Calculated properties

Q: What does r²SCAN give for As6 Ga5 In1 (P3m1)?
A: The formation energy is -0.42 eV per atom.